| crystal | symmetry | system | method | E − E(R3m order, 38% unlike pairs) [meV per atom] |
|---|---|---|---|---|
| Ga5Al3As8 | R3m | R3m order with 25% unlike pairs | SevenNet-l3i5 (machine-learned potential) | 0.679 |